Calculated properties

r2SCAN with spin–orbit coupling predicts that NbP2S8 in P-4n2 has a valence-band spin-splitting energy of 0.00 meV and a spin-orbit-induced spin splitting in the conduction band of 0.00 meV.
r2SCAN with spin–orbit coupling gives AgAsO3 in C2/m a valence-band spin-splitting energy of 0.00 meV, an α (VB spin splitting) of 0.00 eV Å, a spin-orbit-induced spin splitting in the conduction band of 0.00 meV and a spin-splitting coefficient α for conduction electrons of 0.00 eV Å.